Simulation summary

Task: estimate the DFT (r2SCAN) result for SrTaSb2 (space group R-3m).
Answer: ΔE_f -0.43 eV/atom

Task: estimate the DFT (r2SCAN) result for Li5Al2 (space group C2/c).
Answer: DOS within ~0.4 eV of E_F 0.304 states/eV per atom

Q: What does r2SCAN+D3(BJ) give for C2H5N11O2 (space group P-1) (remark: doubtful)?
A: The direction-averaged hole mass m_h (harmonic mean) is 8.857 m_0.

Task: estimate the hybrid DFT (HSE06) result for CaZnGe2O6 (space group R-3).
Answer: K_0 123 GPa

Task: estimate the MACE-MPA-0 (machine-learned potential) result for Pd3CuSn2Sb6 (space group R-3).
Answer: lowest Γ-point phonon frequency excluding acoustic modes (imaginary reported as negative) 41.58 cm-1

Q: What does DFT (r2SCAN) give for AgCu2GaTe4 (space group Amm2)?
A: The cell volume per atom is 27.6 Å³/atom.

Task: estimate the hybrid DFT (HSE06) result for HfPdNiAl (space group F-43m) (lattice fixed to that of HfPdAuAl).
Answer: DOS within ~0.2 eV of E_F 0.513 states/eV per atom, DOS spin polarization near E_F 2.57 % and maximum site-projected spin moment 0.273 Bohr magnetons

Task: estimate the RS-DDH result for HgF (space group I4/mmm).
Answer: calculated VBM–CBM gap 3.00 eV